Computed values

Crystal, System, Method, Remark, Average inverse relaxation time for phonon-defect scattering at 3 THz (force-constant change ΔK only) [ns⁻¹], Average inverse relaxation time for phonon-defect scattering at 4 THz (force-constant change ΔK only) [ns⁻¹], Average inverse relaxation time for phonon-defect scattering at 6 THz (force-constant change ΔK only) [ns⁻¹], Average inverse relaxation time for phonon-defect scattering at 8 THz (force-constant change ΔK only) [ns⁻¹], Average inverse relaxation time for phonon-defect scattering at 12 THz (force-constant change ΔK only) [ns⁻¹], Average inverse relaxation time for phonon-defect scattering at 16 THz (force-constant change ΔK only) [ns⁻¹]
cubic BN, "zinc atom occupying a boron lattice site, charge +1, 2 unpaired electrons, no free-carrier scattering, 1e20 defects/cm³", HSE06 (partly with r2SCAN force constants) + T-matrix and Boltzmann transport, "the same calculation in r2SCAN missed its lab check on dopants that give free carriers; the defect's scattering is probably a little low; leaves out scattering by the defect's spin or reorientation; rough, as its spin state depends on the k-points", 0.37, 1.2, 7.7, 32, 220, 150